With r2SCAN+rVV10, we obtain for ordered MgTe0.5Se0.5 [P-4m2] a total magnetic moment per atom of 0.0 μ_B/atom.
With r2SCAN+rVV10, we obtain for Cs2Pd2Sn [R-3m] a plasma frequency for light polarized along a of 4.27 eV, an ωp (E ∥ b) of 4.27 eV, a ħω_p,c of 1.05 eV and an ωp (maximum over directions) of 4.27 eV.
With r2SCAN meta-GGA, we obtain for KSrYWO6 [F-43m] a calculated electronic band gap of 3.0 eV.
With r2SCAN meta-GGA, we obtain for Sr2La2MgSn3O12(-112) [P1] a surface formation energy of 1.4 J/m².